3R-copper aluminum dioxide, (011̄8) surface, O termination above CuAl, from the bulk band edges | r²SCAN | electron affinity 2.76 eV
Ca4TiN4 [P-1], O on N's site, site 2i at 0.12 0.17 0.57, in the growth that favours it most | r2SCAN with HSE06 band edges | formation energy with Fermi level at valence band top (charge +1) -1.46 eV | formation energy with Fermi level at valence band top (charge 0) 0.78 eV | formation energy with Fermi level at valence band top (charge -1) 3.83 eV
CaMo6S8 [R-3], (10-11) surface, ending in half a plane of Ca over S | r²SCAN | work function 4.62 eV
iodine(III) chloride (ICl₃) [P2₁/c, #14], substitutional S on the Cl site (S_Cl), 4e (0.29, 0.08, 0.32), μi from equilibrium with the host's decomposition phases | r2SCAN+rVV10 with HSE06 band edges | formation energy with Fermi level in mid gap 2.78 eV
Cd₃SeS₂ [Fdd2, #43], H in an interstitial position (Hᵢ) | r2SCAN+rVV10 with HSE06 band edges (remark: further charges may be stable) | transition level above valence band (+1/-1) 1.77 eV | transition level below conduction band (+1/-1) 0.12 eV
Ca₃Si₈P₁₄ [P2₁/c, #14], substitutional Ge on the P site (Ge_P), Wyckoff 4e, x = 0.42, y = 0.68, z = 0.72 | r2SCAN with HSE06 band edges | transition level above valence band (0/-1) 0.04 eV | transition level below conduction band (0/-1) 1.49 eV
SrBi₆O₄(PO₄)₄ [P1̄, #2], O vacancy (V_O), atomic position 2i: 0.32, 0.91, 0.9 | r2SCAN with HSE06 band edges (remark: further charges may be stable) | zero phonon line (hole capture at charge 0) 2.56 eV | relaxation energy (hole capture at charge 0) 1.08 eV | mean phonon energy (hole capture at charge 0) 43 meV | classical barrier to nonradiative capture (hole capture at charge 0) 0.51 eV | emission peak if radiative (hole capture at charge 0) 1.49 eV | emission width at 300 K (hole capture at charge 0) 0.61 eV
Ge₃F₈ [P2₁/c, #14], substitutional Cl on the F site (Cl_F), Wyckoff 4e, x = 0.02, y = 0.56, z = 0.36 | HSE06 | transition level above valence band (+2/0) 1.70 eV | transition level below conduction band (+2/0) 4.18 eV | transition level above valence band (0/-2) 3.63 eV | transition level below conduction band (0/-2) 2.25 eV